## HfZr2PtSe8 (P2/m), As substituting for Se (next to 2 Pt and 1 Zr), 1 in 16
r2SCAN+D3(BJ) results
substitution energy E_sub: 1.10 eV

## Ba2Bi2O7 (Imma), Sb at the Bi position (site 1 of 2), 1 out of 8
HSE06 hybrid DFT results
substitution energy E_sub: -2.37 eV

## Mn2FeGeN (I4/mcm), Sn at the Ge position, 1 out of 8
DFT (PBEsol) results
remark: doubtful
substitution energy E_sub: 0.91 eV

## Ru5Sn7 (I4mm), In at the Sn position (site 3 of 3), 1 out of 21
DFT-LDA results
remark: doubtful: it includes the strain energy of another functional's geometry
substitution energy E_sub: 0.38 eV

## Hf4NbS10 (C2/m), P at the S position (site 3 of 5), 1 out of 30
r2SCAN+D3(BJ) results
remark: doubtful: the cells may differ in a second way, such as a distortion that only some of them made, so their differences needn't come from the stated change
substitution energy E_sub: 1.68 eV

## In3GaO6 (R-3), Si substituting for Ga (site 1 of 2), 1 in 4
r2SCAN-L results
remark: doubtful: it includes the strain energy of another functional's geometry
substitution energy E_sub: -1.08 eV

## Y2RuNi3Si4 (P-4m2), Ag at the Ni position (4-fold site), 1 out of 12
PET-OMat-S (machine-learned potential) results
substitution energy E_sub: 1.38 eV

## C54 RuAl2, Pb at the Ru position, 1 out of 8
DFT-LDA results
remark: doubtful: it includes the strain energy of another functional's geometry
substitution energy E_sub: 6.09 eV

## ordered NbAs0.125P0.875 (Amm2), C at the P position (site 3 of 5), 1 out of 14
MACE-MPA-0 (machine-learned potential) results
substitution energy E_sub: 2.43 eV

## LiNbO3-type zinc metatitanate (R3c), In at the Zn position, 1 out of 8
DFT (PBEsol) results
substitution energy E_sub: 1.20 eV

## Rb2AcLaS4 (P2/m), As at the S position (next to 2 Ac, 1 La and 3 Rb), 1 out of 16
MACE-MPA-0+D3(BJ) (machine-learned potential) results
substitution energy E_sub: 2.87 eV

## Hf2TiSSe5 (Cm), P at the Se position (site 5 of 5), 1 out of 15
rVV10 results
substitution energy E_sub: 1.47 eV